{"formula": "tetragonal zircon BiVO4", "sg": "I41/amd", "xc": "rSCAN", "remark": "doubtful: it includes the strain energy of another functional's geometry", "formation energy per atom [eV/atom]": -2.15}
{"formula": "La4Cr4SeS", "sg": "C2/m", "xc": "GGA-PBEsol", "remark": "not the ground state; doubtful", "bulk elastic modulus [GPa]": 85}
{"formula": "WVN", "sg": "P2/m", "xc": "PET-OMAD-S (machine-learned potential)", "lowest Γ-point phonon frequency excluding acoustic modes (imaginary reported as negative) [cm-1]": 126.8}
{"formula": "ScZn2SbO6", "sg": "R3", "case": "ε = +3.6% along [0001], all other strain components zero", "xc": "GGA-PBEsol", "remark": "without LO-TO splitting", "highest-frequency Γ mode without LO–TO splitting [cm-1]": 665}
{"formula": "Cu7Te", "sg": "Fm-3m", "xc": "GGA-PBEsol", "theoretical band gap [eV]": 0.00}
{"formula": "Mo2RhNi", "sg": "P4/mmm", "xc": "r²SCAN", "remark": "without LO-TO splitting", "highest-frequency Γ mode without LO–TO splitting [cm-1]": 218}
{"formula": "Ba2CaRuO6", "sg": "I4/m", "xc": "r²SCAN", "remark": "not the ground state; doubtful; without LO-TO splitting", "highest-frequency Γ mode without LO–TO splitting [cm-1]": 760}
{"formula": "ScPdAg", "sg": "I4mm", "xc": "LDA", "V/N [Å^3/atom]": 16.6}
{"formula": "AgCdScSe3", "sg": "Cm", "xc": "r²SCAN", "volumetric mass density [g/cc]": 4.949, "⟨dNN⟩ [Å]": 2.580, "a [Å]": 14.13, "lattice parameter b [Å]": 4.350, "cell length c [Å]": 6.067, "angle β between the conventional lattice vectors a and c [degrees]": 115.3}
{"formula": "elpasolite Cs2KCuF6", "case": "biaxially strained by -2.4% in the (111) plane", "xc": "PBEsol+D3(BJ)", "largest atomic spin magnetic moment [Bohr magnetons]": 1.127}
{"formula": "Sc4Nb4Sn3Ge", "sg": "I4mm", "xc": "r²SCAN", "mean density of states in a window of roughly ±0.4 eV centred on EF [states/eV per atom]": 0.752, "maximum phonon frequency at Γ (simulation cell) [cm-1]": 248.5}
{"formula": "Pd4Se", "sg": "P-421c", "case": "-2% biaxial strain in the (001) plane", "xc": "r²SCAN", "out-of-plane strain normal to (001) [%]": 3.195}